Q: What does r²SCAN+rVV10 give for a freestanding (001)-oriented monoclinic HfO2 (P21/c) thin film with a thickness of 6 cation layers (1-by-2 cell, both faces clean) (remark: not checked against measurements)?
A: The diagonal component of the surface stress tensor along the 5.09 Å cell edge (tension positive) is -0.29 N/m, the surface stress in the in-plane direction orthogonal to the 5.09 Å edge of the surface cell (positive values tensile) is 2.19 N/m and the magnitude of the surface shear stress along the 5.09 Å cell edge is 0.06 N/m.